With DFT-LDA, we obtain for In<sub>4</sub>Ga<sub>2</sub>P<sub>3</sub>Sb<sub>3</sub> (Cm) (biaxial ε<sub>∥</sub> = +1.6%, (001) plane) a total energy per atom referenced to zero strain of 4.140 meV atom⁻¹ and a half-trace of the in-plane stress tensor (compression negative) of 1.500 GPa.
With HSE06 hybrid DFT, we obtain for a nanosheet of Mo<sub>3</sub>S<sub>4</sub>Se<sub>2</sub> a calculated min. direct gap of 2.274 eV.